At the PBEsol ΔSCF on r2SCAN+rVV10 geometries level, a surface Mo atom (bonded to 10 Mo, and to F and N of the adsorbate; 0.1 Å above the adsorbate-free surface's top heavy atom) beside reacted NF3 (split into N (on Mo) and 3 × F (on Mo)) on adsorbate-free Mo(110) (areal coverage of 0.89 per square nanometer) (remark: its lab check passed, but had no case like this; other products may be lower) shows a core-level Mo 3d5/2 binding energy (from the Fermi level, calibrated to one measured line) of 227.98 eV and a core-level Mo 3d5/2 binding-energy shift (relative to the substrate's own line) of 0.08 eV.